With PBEsol, we obtain for a 2D sheet of Pt$_2$SSe$_5$Sn (uniaxial strain ε$_{yy}$ = +0.5%, y in-plane and ⊥ shortest lattice vector) (remark: doubtful: the k-points may have missed a band edge, or a crossing of bands) a computed energy gap of 1.02 eV.
With PBEsol, we obtain for Ti7C3N4 [R3m] a computed energy gap of 0.00 eV.
Calculations on orthorhombic HfN$_4$TiZr$_2$ [Imm2] with PBE yield a distance from Ti to its farthest first-shell neighbor of 2.225 Å.
Calculations on trigonal CdHgSSe [P3m1] with LDA yield a lowest optical phonon frequency at Γ (imaginary shown as negative) of 27.79 cm⁻¹.
With HSE06@PBE, we obtain for a 2D sheet of BiSbSe$_2$Te a computed smallest valence-to-conduction band gap at the same k-point of 1.723 eV.
Calculations on Ni3Cu3Sn2 [R-3m] with PBE yield a unit-cell edge length a of 4.250 Å, a lattice constant c of 21.10 Å, a ρ$_{calc}$ of 9.117 g cm⁻³, an average distance from each atom to its closest neighbor of 2.590 Å, a shortest Sn nearest-neighbour distance of 2.584 Å and a distance from Sn to its farthest first-shell neighbor of 3.054 Å.
With PBE, we obtain for a sheet of Bi2Se3 (+2% biaxial strain in its plane) an E$_{vac}$ − E$_{CBM}$ of 5.37 eV.
Calculations on monoclinic Ge$_3$O$_8$Ti [C2/m] (-1% (010) biaxial strain) with PBE yield an electron effective mass of 1.29 m₀.